Simulation summary

Formula & Symmetry & Method & Fixed-lattice zero-point renormalisation (ZPR) of the bandgap using r2SCAN phonons [meV] & ΔEg(300 K) at fixed lattice parameters with r2SCAN phonons [meV] \\
\hline
rock-salt calcium selenide & Fm-3m, No. 225 & r2SCAN's harmonic phonons & -103 & -155 \\